First-principles data

Compound  Space group  System  Method  Remark  Result  experimental value
Zr5HfC4  C2/m  (100) facet, 20.8 Å thin film  GGA-PBEsol  -  work function 3.23 eV  -
Ti4TaAl5  P2/m  neutral Ti-on-Al antisite (site 1 of 3), 30-atom cell  GGA-PBEsol  -  density of electronic states g(E) within roughly 0.4 eV on either side of the Fermi level 0.842 states/eV per atom  -
ilmenite TiNiO3  R-3  Rh at the Ti position, 1 in every 8 substituted  GGA-PBEsol  not the ground state  substitution energy E_sub 6.81 eV  -
Mo2CoNi2Si4  Imm2  -  PET-OMat-S (machine-learned potential)  -  E_f -0.13 eV per atom  -
Al5Ni4Ru  P4/mmm  Cd at the Al position (site 3 of 3), 1 in every 20 substituted  GGA-PBEsol  -  density of electronic states g(E) within roughly 0.4 eV on either side of the Fermi level 0.465 states/eV per atom  -
PtTe  R-3m  Ta at the Pt position, 1 in every 14 substituted  r2SCAN+rVV10  -  substitution energy E_sub 0.33 eV  -
Au8CuIn2  Immm  (001) surface, 17.7 Å film  HSE  -  work function 4.46 eV  -
Ag3Sc2  I4/mmm  -  vdW-DF-C09  -  density of electronic states g(E) within roughly 0.4 eV on either side of the Fermi level 0.716 states/eV per atom  -
CdK2GeSe4  -  (100)-oriented film, film thickness ~8 Å, plane indexed on the ordered lattice, Te replacing the outermost Se atoms  LDA  -  conduction band minimum below the vacuum level 3.97 eV  -
Sn2Hg2Cu4Te7I  P1  small pair separation  LDA  doubtful: it includes the strain energy of another functional's geometry  pair interaction energy E_int (negative values indicate attraction) -0.058 eV  -
Ni8WMo  P2/m  -  r²SCAN  -  Poisson's ratio ν_H in the Hill approximation 0.377; longitudinal sound velocity v_l (polycrystalline) 5.238 km/s; v_t (polycrystal) 2.330 km/s; Debye temperature from elastic constants 343.4 K  -
In5Ir2Ba  Immm  (100) facet, 10.9 Å thin film  GGA-PBEsol  -  specific surface energy 0.97 J/m^2  -
GaTaOCl4  C2  nanosheet, 2L  r2SCAN+rVV10  -  calculated band-gap energy 2.11 eV  -
Co2Sc  P63/mmc  -  HSE  -  calculated band-gap energy 0.00 eV  Co2Sc (MgCu2 type, Fd-3m): band gap 0 eV (a metal, no gap)
Hf5CuSb3  P63/mcm  Si substituting for Sb, 1 in 12  r²SCAN  -  a-axis lattice constant 8.495 Å; unit-cell parameter c 5.712 Å; mean dopant–neighbour distance over the 9 closest atoms 2.891 Å; relative change in volume per atom -1.052 %  -
IrMn3  Pm-3m  (111) facet, 4.1 Å thin film  rev-vdW-DF2  doubtful: the cells may be in different spin or electronic states, so their differences needn't come from the stated change  magnetization M 0.00 μB/atom  -